Simulation summary

optB86b-vdW predicts that a parallel bilayer of CdI2-type ZnBr2 on PtSe2 in AbC CaB stacking (bottom-up stacking notation, uppercase anions, strained into a commensurate 1×1 cell) (remark: not checked against measurements) has an electrostatic potential step (vacuum above minus below) of 107.9 mV.
HSE06-D3(BJ) on r2SCAN+rVV10 geometries predicts that a bilayer of GaSe-type GaInS2 (S-In-Ga-S from the bottom) on SnS2 in AbC CaaC stacking (sites lettered from the bottom, anions in capitals, strained to a common lattice) (remark: not checked against measurements) has an electrostatic potential step (vacuum above minus below) of 434.0 mV.
optB86b-vdW predicts that a bilayer of GaSe-type GaInTe2 (Te-Ga-In-Te from the bottom) in AbbA CbbC stacking (sites lettered from the bottom, anions in capitals) (remark: not checked against measurements) has an electrostatic potential step (vacuum above minus below) of -208.6 mV, an interlayer shear mode of rigid layers of 13.8 cm-1 and an interlayer breathing mode of rigid layers of 20.0 cm-1.
HSE06-D3(BJ) on r2SCAN+rVV10 geometries gives a parallel bilayer of MgCl2 on ZrS2 in AbC AbC stacking (sites lettered from the bottom, anions in capitals, strained to a common lattice) (remark: not checked against measurements) an electrostatic potential step (vacuum above minus below) of 68.9 mV.
HSE06-D3(BJ) on r2SCAN+rVV10 geometries gives ZrSSe (S/Zr/Se, bottom to top) atop monolayer SnSe2, AbC CaB stacking (bottom-up stacking notation, uppercase anions, strained into a commensurate 1×1 cell) (remark: not checked against measurements) an electrostatic potential step (vacuum above minus below) of -143.9 mV.
rev-vdW-DF2 predicts that a bilayer of HfSSe (Se-Hf-S from the bottom) on ZrS2 in AbC CbA stacking (sites lettered from the bottom, anions in capitals, strained to a common lattice) (remark: not checked against measurements) has an electrostatic potential step (vacuum above minus below) of 109.5 mV.
rev-vdW-DF2 gives a bilayer of GaSe-type Ga2SSe (Se-Ga-Ga-S from the bottom) on SnS2 midway between AbC AbbA and AbC BccB stacking (bottom-up stacking notation, uppercase anions, strained into a commensurate 1×1 cell) (remark: not checked against measurements) an electrostatic potential step (vacuum above minus below) of -152.4 mV.
HSE06-D3(BJ) on r2SCAN+rVV10 geometries predicts that a bilayer of GaSe-type GaInS2 (S-Ga-In-S from the bottom) on ZrS2 in AbC AccA stacking (bottom-up stacking notation, uppercase anions, strained into a commensurate 1×1 cell) (remark: not checked against measurements) has an electrostatic potential step (vacuum above minus below) of -452.6 mV.
rev-vdW-DF2 predicts that ZrSSe (Se/Zr/S, bottom to top) atop monolayer PtSe2, AbC AcB stacking (bottom-up stacking notation, uppercase anions, strained into a commensurate 1×1 cell) (remark: not checked against measurements) has an electrostatic potential step (vacuum above minus below) of 163.5 mV, an interlayer shear mode of rigid layers of 14.1 cm-1 and an interlayer breathing mode of rigid layers of 29.4 cm-1.
optB86b-vdW gives the SMoSe/SeMoS bilayer of Janus MoSSe in the AbA BcB configuration (under -4% biaxial strain, stacking listed bottom to top, anions in uppercase) (remark: not checked against measurements) an electrostatic potential step (vacuum above minus below) of -21.2 mV, an interlayer shear mode of rigid layers of 17.2 cm-1, an interlayer breathing mode of rigid layers of 31.2 cm-1, a splitting of the top two valence bands at K of 27 meV and a mean electrostatic potential at the upper layer's atoms minus the lower's of -18.1 mV.
rev-vdW-DF2 gives SnSSe (Se-Sn-S from the top) on PtSe2 halfway between AbC AcB and AbC BaC stacking (bottom-up stacking notation, uppercase anions, strained into a commensurate 1×1 cell) (remark: not checked against measurements; rough, as the gap is nearly or fully closed) an electrostatic potential step (vacuum above minus below) of 295.5 mV.
HSE06-D3(BJ) on r2SCAN+rVV10 geometries gives a bilayer of GaSe-type GaInSe2 (Se-Ga-In-Se from the bottom) in AbbA AccA stacking (registry given bottom first, anions in caps) (remark: not checked against measurements) an electrostatic potential step (vacuum above minus below) of -466.6 mV.